Simulation summary

K2LiNp2S6 in No. 12 / r2SCAN+rVV10 / size of the Li NMR quadrupolar coupling C_Q: 0.032 MHz / frequency of the uppermost Li NQR line: 0.016 MHz
chalcopyrite ZnSiN2 / r²SCAN / m_e* (DOS): 0.37 mₑ / conduction band effective density of states N_c at 300 K: 5.5e+18 cm⁻³ / energy of the next conduction band above the lowest one: 0.03 eV / effective mass of holes: 1.4 mₑ / hole DOS effective mass: 3.3 mₑ / effective density of states for holes at T = 300 K: 1.5e+20 cm⁻³
La2SeSF2 in P4mm / r²SCAN / shortest La–F distance: 2.59 Å / shortest La–Se distance: 3.01 Å / shortest La–S distance: 3.03 Å
Nb6AuAl in Pm-3 / r²SCAN / magnetization: 0.16 T / spin polarization at the Fermi level: -4 %
La6PdAl2 in No. 189 / r²SCAN / shortest La–Pd distance: 3.00 Å / shortest La–Al distance: 3.36 Å
CaLaSi2 in Cmcm / r²SCAN / closest Si–Si contact distance: 2.41 Å / shortest Ca–Si distance: 3.10 Å / shortest La–Si distance: 3.15 Å
Ce2Al2Sn in No. 63 / r²SCAN / DOS at E_F with SOC: 0.72 per eV per atom
GaBi in No. 225 / r2SCAN+rVV10 / CIELAB lightness: 96 / redness (a*): 0.00 / b* (CIELAB color): 0.00 / CIELAB chroma C*: 1
Sr5InAl5 in P-6m2 / r²SCAN / EFG tensor eigenvalue V_zz for In: 4.29 ×10²¹ V/m² / indium electric field gradient (EFG) asymmetry parameter: 0.00 / size of the In NMR quadrupolar coupling C_Q: 80.1 MHz / frequency of the uppermost In NQR line: 13.4 MHz
Zr3Ni6Si5 in No. 59 / r²SCAN / Zr-4d N(E_F) per eV per Zr atom: 0.55 / Ni-3d N(E_F) per eV per Ni atom: 0.54 / Si-3p N(E_F) per eV per Si atom: 0.24
RbPaSeS2 in P4/mmm / r2SCAN shifted to the HSE06 gap+SOC / computed onset energy in excess of the band gap E_g: 0.03 eV / photon energy hν at the 10 per micron onset of direct absorption: 1.75 eV / absorption coefficient at 589 nm from direct transitions: 14 per μm / η_max of an ideal 0.5 μm thick solar cell (direct transitions only): 30.8 %
Li2MgMnBr6 in No. 146 / r2SCAN+U / size of the Mn NMR quadrupolar coupling C_Q: 0.082 MHz / frequency of the uppermost Mn NQR line: 0.024 MHz